DFT results

Within r²SCAN + harmonic transition-state theory, O_i diffusion in tantalum diboride (TaB2) [P6/mmm] (fastest direction, in the (001) plane, at 1 bar O2, assuming a dilute solution and no compound formation) (remark: not checked against measurements; the real crystal is probably full of vacancies, unlike this ideal one; a lower path may have been missed) is found to have a log₁₀[Φ/(atoms m⁻¹ s⁻¹)] at 100 °C of -15.7, a log₁₀[Φ/(atoms m⁻¹ s⁻¹)] at 400 °C of -1.0 and a log₁₀[Φ/(atoms m⁻¹ s⁻¹)] at 800 °C of 5.9.
B_i diffusion in niobium disilicide (NbSi2) [P6222] (fastest diffusion direction, in the (001) plane, p(B2H6) = p(H2) = 1 bar, assuming a dilute solution and no compound formation) was studied in r²SCAN + harmonic transition-state theory (remark: not checked against measurements), where its log₁₀[Φ/(atoms m⁻¹ s⁻¹)] at 100 °C equals -14.0.
P migration by the interstitial mechanism in Co [P63/mmc] (ferromagnetic, in the fastest direction, within the (001) plane, under 1 bar of P2, as if the solution stayed dilute and no compound formed) was studied in PBEsol + harmonic transition-state theory on rescaled RPBE geometries and vibrations (remark: not checked against measurements), where its log₁₀[Φ/(atoms m⁻¹ s⁻¹)] at 100 °C equals 2.0, its log₁₀[Φ/(atoms m⁻¹ s⁻¹)] at 400 °C equals 9.4 and its log₁₀[Φ/(atoms m⁻¹ s⁻¹)] at 800 °C equals 12.8.
Within r²SCAN + harmonic transition-state theory, Ar_i diffusion in dititanium nitride (Ti2N) [P42/mnm] (along the fastest direction [001], Ar pressure of 1 bar, assuming a dilute solution and no compound formation) (remark: not checked against measurements; one saddle of the network is mostly a move of host atoms, with an assumed prefactor; in at least one functional the barrier is too small to resolve; rough, as the barrier is comparable to kT) is found to have a log₁₀[Φ/(atoms m⁻¹ s⁻¹)] at 100 °C of -94.9, a log₁₀[Φ/(atoms m⁻¹ s⁻¹)] at 400 °C of -46.0 and a log₁₀[Φ/(atoms m⁻¹ s⁻¹)] at 800 °C of -23.3.